The (010) face of Cd3ZnO4 (Pmn21, no. 31) (Cd2O2 termination above CdZnO, from the bulk band edges) was studied in r2SCAN, where its electron affinity equals 5.4 eV.
The (10-11) face of PdZrF6 (R-3, no. 148) (half a plane of Pd termination above F, from the bulk band edges) was studied in r2SCAN, where its electron affinity equals 5.8 eV.
The (10-14) surface of Ba2NCl (R-3m) (ending in Ba over NCl, from the bulk band edges) was studied in HSE06, where its electron affinity equals 0.9 eV.
Within HSE06, the (10-14) face of MgHgTe2 (R3m, no. 160) (half a plane of MgHg termination above 2 Te, from the bulk band edges) is found to have an electron affinity of 4.9 eV.